r2SCANh run on monoclinic O11 Sr1 Zr5 (space group P2_1/c) finished: ε(0) = 17.8
HSE06+D3 run on trigonal Pt1 S2 (space group P-3m1) finished: ε(0) = 18.1